First-principles data

crystal & space group & case & functional & remark & result \\
\hline
Ni$_{2}$AgCu$_{5}$ & Pmm2 & - & GAM & - & density of states within about 0.2 eV of the Fermi energy 0.486 states/eV per atom \\
monoclinic HfTaS₃Se & Pm, monoclinic & two-dimensional crystal, 3 monolayers & r2SCAN & - & density of states within about 0.2 eV of the Fermi energy 0.373 states/eV per atom \\
CaInN & - & thin film exposing the (100) face, about 11 Å thick (on the ordered crystal's own axes), with Tl for the outermost In & r2SCAN & - & density of states within about 0.2 eV of the Fermi energy 0.202 states/eV per atom \\
CaAu$_{4}$Ag$_{2}$(101) slab & I4/mmm & 12.8 Å film & rev-vdW-DF2 & - & density of states within about 0.2 eV of the Fermi energy 0.311 states/eV per atom \\
FePt$_{2}$Ni$_{6}$(001) slab & C2/m & 14.4 Å film & HSE06 & doubtful: the cells may be in different spin or electronic states, so their differences needn't come from the stated change & density of states within about 0.2 eV of the Fermi energy 0.215 states/eV per atom; spin polarization near E$_{F}$ 11.77 %; maximum site-projected spin moment 3.418 μ_B \\
V8Cr & I4/mmm & (101) surface, 8.4 Å film & HSE06 & - & density of states within about 0.2 eV of the Fermi energy 0.938 states/eV per atom \\
Ti2NiAl3 & P63/mmc & (10-10) surface, 13.2 Å film & HSE12s & - & density of states within about 0.2 eV of the Fermi energy 0.314 states/eV per atom; spin polarization near E$_{F}$ -12.70 %; maximum site-projected spin moment 1.214 μ_B \\
delta-Al$_{3}$Ni$_{2}$(11$\bar{2}$0) slab & P$\bar{3}$m1 & 4.0 Å film & r²SCAN+rVV10 & - & density of states within about 0.2 eV of the Fermi energy 0.673 states/eV per atom \\
ErCo2Si2 & I4/mmm & - & PBEsol & doubtful & density of states within about 0.2 eV of the Fermi energy 1.123 states/eV per atom; spin polarization near E$_{F}$ -60.20 % \\
Sr$_{2}$Ni$_{2}$As$_{2}$N(010) slab & C2/m & 5.9 Å film & HSEsol & - & density of states within about 0.2 eV of the Fermi energy 0.407 states/eV per atom \\
PtPS(110) slab & P2$_{1}$3 & 8.2 Å film & LDA & - & density of states within about 0.2 eV of the Fermi energy 0.332 states/eV per atom \\
Ti$_{2}$In$_{5}$(100) slab & P4/mbm & 9.9 Å film & r2SCAN & - & density of states within about 0.2 eV of the Fermi energy 0.835 states/eV per atom \\
RuGeSi(001) slab & P4/nmm & 21.5 Å film & r2SCAN & - & density of states within about 0.2 eV of the Fermi energy 0.325 states/eV per atom \\
MgRuGa$_{2}$(010) slab & P2$_{1}$/c & 3.7 Å film & PBEsol & - & density of states within about 0.2 eV of the Fermi energy 0.620 states/eV per atom \\
LiCaCoH$_{6}$ & - & thin film exposing the (110) face, about 9 Å thick, with Br for the outermost H & vdW-DF2 & - & density of states within about 0.2 eV of the Fermi energy 0.161 states/eV per atom \\
Nb$_{3}$WMo$_{8}$(001) slab & Immm & 14.2 Å film & HSE06 & - & density of states within about 0.2 eV of the Fermi energy 0.522 states/eV per atom \\
Sc$_{7}$Co$_{2}$S$_{2}$(010) slab & Imm2 & 6.8 Å film & r²SCAN+rVV10 & - & density of states within about 0.2 eV of the Fermi energy 1.137 states/eV per atom \\
ordered InP$_{0.8}$As$_{0.2}$(11$\bar{2}$0) slab & R$\bar{3}$m & 5.8 Å film & PBEsol & - & density of states within about 0.2 eV of the Fermi energy 0.664 states/eV per atom \\
Sr$_{2}$Pd$_{2}$Ga(100) slab & Immm & 8.6 Å film & LDA+SOC & - & density of states within about 0.2 eV of the Fermi energy 0.655 states/eV per atom \\
In$_{2}$BSb$_{3}$ & I$\bar{4}$m2 & - & HSEsol & - & density of states within about 0.2 eV of the Fermi energy 0.031 states/eV per atom \\
RuIrNi$_{2}$Al$_{4}$(11$\bar{2}$0) slab & R$\bar{3}$m & 10.4 Å film & r²SCAN+rVV10 & doubtful & density of states within about 0.2 eV of the Fermi energy 0.435 states/eV per atom \\
YbCuSb & P6$_{3}$mc & - & PBEsol & doubtful & density of states within about 0.2 eV of the Fermi energy 1.590 states/eV per atom \\
LuSn$_{2}$(001) slab & Cmcm & 10.6 Å film & HSE12 & - & density of states within about 0.2 eV of the Fermi energy 0.415 states/eV per atom \\
Y$_{3}$CoTe(110) slab & P2$_{1}$/m & 3.5 Å film & LDA & - & density of states within about 0.2 eV of the Fermi energy 1.045 states/eV per atom \\